Computed values

Compound & Space group & System & Theory & Remark & Electron work function [eV] \\
\hline
tetragonal B$_{2}$CHoRh$_{2}$(100) slab & I4/mmm & 3.7 Å film & PBEsol & not the ground state & 4.18 \\
Ta2S & - & Cl substituting for S in a sheet, 1 in 8 & TM & doubtful & 4.47 \\
orthorhombic MoPd$_{5}$(010) slab & Cmmm & 11.6 Å film & r²SCAN & - & 4.54 \\
monoclinic AuNb$_{4}$(100) slab & C2/m & 20.2 Å film & PBEsol & - & 3.61 \\
RuNi3Cu2 & P3m1 & (11-20) surface, 3.8 Å film & r²SCAN & doubtful & 4.29 \\
CaPt2Ga2 & I4/mmm & (100) surface, 8.2 Å film & MS-B86bl & - & 3.71 \\
monoclinic Ni$_{2}$Si$_{2}$TiW(010) slab & P2$_{1}$/m & 5.4 Å film & PBEsol & - & 4.83 \\
Ir2Rh & I4/mmm & (110) surface, 9.5 Å film & MS0 & - & 5.51 \\